{"formula": "Fe₃GaO₆", "sg": "P1̄, triclinic", "case": "transition: Néel", "xc": "r2SCAN fit to orders", "Néel temperature in the mean-field approximation from a fit to the energies of magnetic configurations [K]": 1088, "Weiss constant from a fit to ordered spin states [K]": -1244, "spin-wave bandwidth (total-energy mapping method) [meV]": 167, "magnon velocity from energy mapping [km/s]": 22.1}